Simulation summary

Within r2SCAN+SOC, trigonal Mg2Zn2S3Te in P3m1 (remark: doubtful: it includes the strain energy of another functional's geometry) is found to have an energy of formation of -1.1 eV/atom. Within DFT (PBEsol), rhombohedral Ba2CoGa in R3m (+1% strain along the [11-20] axis, no transverse cell relaxation) (remark: doubtful) is found to have a mean Fermi velocity of 2.053 10⁵ m/s.